Computed values

[r2SCAN with spin–orbit coupling] silver magnesium fluoride (AgMgF3) (space group #167), n-type carriers: thermopower at room temperature for a doping level of 1e+18 cm⁻³ = -402 μV K⁻¹, thermopower at room temperature for a doping level of 1e+19 cm⁻³ = -211 μV K⁻¹, thermopower at room temperature for a doping level of 1e+20 cm⁻³ = -67 μV K⁻¹
[r²SCAN] Mg3Se2S (space group #71): ε_inf = 5.47, lattice contribution to the permittivity ε_latt = 11.7, index of refraction (n) = 2.34, optical anisotropy Δn = 0.003, reflectance R (hν < Eg) = 0.161, clamped-ion polarisability = 16.7 Å³ per formula unit
[r²SCAN] Ba4Ga6O12S (space group #217): maximum longitudinal piezoelectric stress coefficient = 0.36 C/m2, maximum longitudinal piezoelectric strain constant = 5.4 pC/N, maximum shear piezoelectric coefficient d = 9.4 pC/N, magnitude of the hydrostatic piezoelectric coefficient dh = 0.0 pC/N, maximum longitudinal g coefficient = 55.6 mV m/N, highest electromechanical coupling constant K² (thickness mode) = 1.1 %
[r²SCAN] SrCa5O6 (space group C2/m): ε_inf = 3.53, lattice contribution to the permittivity ε_latt = 11.9, index of refraction (n) = 1.88, optical anisotropy Δn = 0.001, reflectance R (hν < Eg) = 0.093, clamped-ion polarisability = 18.8 Å³ per formula unit
[HSE06 with spin–orbit coupling] Ba2OI2 (space group Ibam), holes: thermopower at 900 K for a doping level of 1e+18 cm⁻³ = 721 μV K⁻¹, thermopower at 900 K for a doping level of 1e+19 cm⁻³ = 523 μV K⁻¹, thermopower at 900 K for a doping level of 1e+20 cm⁻³ = 329 μV K⁻¹, thermopower at 900 K for a doping level of 1e+21 cm⁻³ = 157 μV K⁻¹
[PBEsol with spin–orbit coupling] AuCd-type MoIr: ωp = 6.4 eV, RMS Fermi speed = 0.58 ×10⁶ m/s, ħω_ln = 21 meV, Allen–Dynes root-mean-square phonon frequency ω2 = 22 meV, λ⟨ω²⟩ = 230 meV², phonon energy at which the cumulative electron-phonon coupling λ(ω) reaches half its total = 23 meV
[r²SCAN] La2Zn2SbAsO2 (space group #99): distance to the convex hull = 7 meV atom⁻¹, cohesive energy (E_coh) = 4.75 eV atom⁻¹, D_calc = 6.54 g cm⁻³, formation enthalpy with spin-orbit coupling = -2.009 eV atom⁻¹
[r²SCAN] rock-salt YSe (space group Fm-3m): Eliashberg coupling constant λ = 0.96, percentage of the electron-phonon coupling constant λ from the three lowest branches = 89 %, SC transition temperature (Tc) = 6.2 K, anisotropic Tc = 6.8 K, Tc (McMillan) = 6.4 K, Allen–Dynes Tc = 6.7 K; vs experiment: superconducting temperature 4 K (single crystal)
[r²SCAN] ZrNi4Zn intermetallic (space group #216): highest phonon energy ħω_max = 48 meV
[r²SCAN] magnesium palladium oxide (MgPdO3) (space group #161) (remark: signs depend on the cell's orientation): piezoelectric coefficient d15 = -1.2 pC/N, piezoelectric coefficient d22 = -1.4 pC/N, piezoelectric coefficient d31 = -1.8 pC/N, piezoelectric coefficient d33 = 3.4 pC/N
[HSE06 with spin–orbit coupling] magnesium cadmium telluride (Mg2CdTe3) (space group #9), n-type carriers: thermopower at 600 K for a doping level of 1e+18 cm⁻³ = -357 μV K⁻¹, thermopower at 600 K for a doping level of 1e+19 cm⁻³ = -172 μV K⁻¹, thermopower at 600 K for a doping level of 1e+20 cm⁻³ = -54 μV K⁻¹
[HSE06 with spin–orbit coupling] monoclinic magnesium nickel hydride, n-type carriers: highest power factor normalised by the relaxation time at 600 K with a Seebeck coefficient of magnitude no less than 100 microvolts per K = 31 ×10¹⁰ W/(m K² s)